ScInN2 [P4/mmm], +3.38% shear strain between [100] and [001] by MACE-MPA-0 (machine-learned potential) => wavenumber of the lowest-lying optical phonon at the Brillouin zone centre (negative if imaginary) 144.9 cm-1
CrF2 [#14], (100) plane strained biaxially by +2.4%, remaining dimensions unchanged by r²SCAN+rVV10 => wavenumber of the lowest-lying optical phonon at the Brillouin zone centre (negative if imaginary) 65.08 cm-1
O8PbSn3 [#65] by MACE-MPA-0 (machine-learned potential) => wavenumber of the lowest-lying optical phonon at the Brillouin zone centre (negative if imaginary) 84.77 cm-1
Co3Cu4Pt [P3m1] by SevenNet-0 (machine-learned potential) => wavenumber of the lowest-lying optical phonon at the Brillouin zone centre (negative if imaginary) 28.85 cm-1
LaLi6Sb4Y [#10] by SevenNet-0+D3(BJ) (machine-learned potential) => wavenumber of the lowest-lying optical phonon at the Brillouin zone centre (negative if imaginary) 46.84 cm-1
ordered Si0.5Ge0.5 [#11], (001) plane strained biaxially by +2.4%, remaining dimensions unchanged by GFN1-xTB (tight binding) => wavenumber of the lowest-lying optical phonon at the Brillouin zone centre (negative if imaginary) 73.11 cm-1
BiTeI, sheet, +2% biaxial strain in its plane by MACE-MPA-0 (machine-learned potential) => wavenumber of the lowest-lying optical phonon at the Brillouin zone centre (negative if imaginary) 61.97 cm-1
Co3Ge2Ni5Si2 [#156] by PET-OMat-S (machine-learned potential) => wavenumber of the lowest-lying optical phonon at the Brillouin zone centre (negative if imaginary) 66.80 cm-1
O6Si2Ti [#5], (001) plane strained biaxially by +1.5%, remaining dimensions unchanged by PET-MAD-S 1.6 (machine-learned potential) => wavenumber of the lowest-lying optical phonon at the Brillouin zone centre (negative if imaginary) 72.68 cm-1
ordered Zr0.75Ti0.25Se2 [#38] by SevenNet-l3i5 (machine-learned potential) (remark: doubtful: it relaxed to a cell whose proportions differ from the given one's by over 8%) => wavenumber of the lowest-lying optical phonon at the Brillouin zone centre (negative if imaginary) -31.34 cm-1
Ag2AuInPd [#160] by SevenNet-l3i5 (machine-learned potential) => wavenumber of the lowest-lying optical phonon at the Brillouin zone centre (negative if imaginary) 40.49 cm-1
CdCl8Li6 [#225] by PBE => wavenumber of the lowest-lying optical phonon at the Brillouin zone centre (negative if imaginary) 76.04 cm-1, orientationally averaged electronic relative permittivity εr,∞ 3.046, directionally averaged long-wavelength refractive index 1.745, ne − no 0.000
MnGaSe2I [P2/m] by MACE-MPA-0 (machine-learned potential) (remark: not the ground state) => wavenumber of the lowest-lying optical phonon at the Brillouin zone centre (negative if imaginary) 20.58 cm-1
antiperovskite InNSc3, (001) biaxial strain, ε = -3% by PBE => wavenumber of the lowest-lying optical phonon at the Brillouin zone centre (negative if imaginary) 152.4 cm-1
CSiO4 [F-43m] by SevenNet-0+D3(BJ) (machine-learned potential) => wavenumber of the lowest-lying optical phonon at the Brillouin zone centre (negative if imaginary) -192.1 cm-1
InGa3Al2N6 [P3m1] by SevenNet-0 (machine-learned potential) => wavenumber of the lowest-lying optical phonon at the Brillouin zone centre (negative if imaginary) 67.38 cm-1
TiTaRu2 [P4/mmm], +2% uniaxial strain along [001], other dimensions held by PET-OMat-S (machine-learned potential) => wavenumber of the lowest-lying optical phonon at the Brillouin zone centre (negative if imaginary) 119.3 cm-1
rock-salt TiN [Fm-3m], +3% biaxial strain in the (110) plane, other dimensions held by GFN1-xTB (tight binding) => wavenumber of the lowest-lying optical phonon at the Brillouin zone centre (negative if imaginary) 217.3 cm-1
BiLiMg [#129] by PET-OMat-S (machine-learned potential) => wavenumber of the lowest-lying optical phonon at the Brillouin zone centre (negative if imaginary) 44.23 cm-1
GaLaO6Sc2 [#146] by PBE => wavenumber of the lowest-lying optical phonon at the Brillouin zone centre (negative if imaginary) 112.2 cm-1
CGe3 [#156] by PET-MAD-S 1.6 (machine-learned potential) => wavenumber of the lowest-lying optical phonon at the Brillouin zone centre (negative if imaginary) 92.03 cm-1
CN4Ta2V3 [#139] by PET-MAD-S 1.6 (machine-learned potential) => wavenumber of the lowest-lying optical phonon at the Brillouin zone centre (negative if imaginary) 35.65 cm-1
cubic Rb2S by PBE+D2 => wavenumber of the lowest-lying optical phonon at the Brillouin zone centre (negative if imaginary) 87.82 cm-1, orientationally averaged electronic relative permittivity εr,∞ 3.206, directionally averaged long-wavelength refractive index 1.790, ne − no 0.000
O2SnZn [#129] by rev-vdW-DF2 => wavenumber of the lowest-lying optical phonon at the Brillouin zone centre (negative if imaginary) -131.8 cm-1